Simulation summary

formula	symmetry	system	method	remark	result
O7 Sn2 Sr3	I4/mmm, #139	-	r²SCAN	-	magnetic moment 0.00 μB/atom
La1 O1 P1 Ru1	P4/nmm, #129	-	r²SCAN	-	mass density 6.84 g cm⁻³; decomposition energy (negative if stable) -131 meV/atom; E_coh 6.37 eV/atom; N(EF) 0.30 per eV per atom
LaIr2Al2	P4/nmm	(101) surface	r²SCAN	-	surface energy 1.62 J m⁻²
CdSb2O6	P-31m	-	r²SCAN	-	ΔEf -1.54 eV/atom
Zr2Sn2C	P-3m1	-	r²SCAN	-	volume per atom 20.2 Å³/atom
F6 Ga1 Y1	R-3, #148	(01-12) face, against: GaAs	r2SCAN+rVV10	-	semilocal ionisation potential IP = E_vac − EV 9.59 eV; χ (semilocal DFT) 1.83 eV
LiTiO2	I41/amd	-	PBE	-	calculated electronic band gap 0.00 eV
B2 LiAu	-	-	r²SCAN	-	mass density 11.39 g cm⁻³; E_coh 3.02 eV/atom; N(EF) 0.222 per eV per atom
Br1 Cl1 Mn1	C2/m, #12	-	r2SCAN+rVV10	-	energy per unit area required to peel a layer from the bulk 12.4 meV/Å²
Nb4 Si1 Sn2 V1	I4/mcm, #140	-	PBEsol	the magnetic order is undecided	maximum atomic magnetic moment μ_max 0.22 μB; saturation magnetization 0.00 T; spin polarization ratio at the Fermi energy (absolute value) 0.0 %; energetic preference for ferromagnetism over the lowest-lying alternative ordering 0.0 meV per magnetic atom
La1 Rh1	P6_3/mmc, #194	-	r²SCAN	-	volume per atom 24.8 Å³/atom
Co1 V1	P4/mmm, #123	-	PBE	-	mass density 7.79 g cm⁻³; decomposition energy (negative if stable) 50 meV/atom; E_coh 5.35 eV/atom; N(EF) 1.09 per eV per atom